First-principles data

Ca$_{2}$CoPt$_{3}$Si$_{4}$ (space group P$\bar{4}$m2), neutral Ca self-interstitial (Ca$_\text{i}$), vs. pure elements, 30 atoms/cell
functional: DFT-PBEsol
defect formation energy: 3.00 eV

ordered InP$_{0.4}$Sb$_{0.6}$ (space group Cm), neutral P vacancy (V$_\text{P}$) (site 2 of 2), vs. pure elements, 40 atoms/cell
functional: PET-OMat-S (machine-learned potential)
defect formation energy: 1.84 eV

ordered TaMoS$_{2.5}$Se$_{1.5}$ (space group P3m1), neutral Se vacancy (V$_\text{Se}$) (site 2 of 3), vs. pure elements, 48 atoms/cell
functional: r2SCAN+D3(BJ)
defect formation energy: 3.30 eV

famatinite-type In$_{0.25}$Ga$_{0.75}$P, neutral P on the Ga site (P$_\text{Ga}$) (site 1 of 2), vs. pure elements, 32 atoms/cell
functional: optPBE-vdW
defect formation energy: 2.60 eV

Cd$_{7}$S$_{5}$Se$_{2}$ (space group I$\bar{4}$m2), neutral Se self-interstitial (Se$_\text{i}$), vs. pure elements, 28 atoms/cell
functional: MACE-MPA-0 (machine-learned potential)
defect formation energy: 1.50 eV

NbVB (space group I4/mmm), neutral N interstitial, 30-atom cell, from the pure elements
functional: PET-OMat-S (machine-learned potential)
defect formation energy: 0.79 eV

La$_{2}$Rh$_{3}$PtP$_{4}$ (space group C222), neutral La vacancy (V$_\text{La}$), vs. pure elements, 30 atoms/cell
functional: DFT-PBEsol
defect formation energy: 5.22 eV

ScTiAl$_{6}$ (space group P4/mmm), neutral Al on the Ti site (Al$_\text{Ti}$), vs. pure elements, 64 atoms/cell
functional: r2SCAN+D3(BJ)-ATM
defect formation energy: 2.13 eV

BaTeI (space group C2/m), neutral Ba vacancy (V$_\text{Ba}$), vs. pure elements, 30 atoms/cell
functional: r2SCAN+SOC
remark: doubtful: it includes the strain energy of another functional's geometry
defect formation energy: 5.64 eV

Y$_{2}$Ir$_{4}$RhB$_{4}$ (space group Fmmm), neutral Rh on the Ir site (Rh$_\text{Ir}$) (site 1 of 2), vs. pure elements, 33 atoms/cell
functional: DFT-r2SCAN
defect formation energy: -0.07 eV

Mo4S7Te (space group P3m1), neutral S vacancy (site 4 of 7), 36-atom cell, from the pure elements
functional: r2SCAN+rVV10
defect formation energy: 3.43 eV

ordered CdS$_{0.2}$Se$_{0.8}$ (space group I$\bar{4}$), neutral Cd vacancy (V$_\text{Cd}$) (next to 1 S and 3 Se), vs. pure elements, 30 atoms/cell
functional: MACE-MPA-0 (machine-learned potential)
defect formation energy: 2.15 eV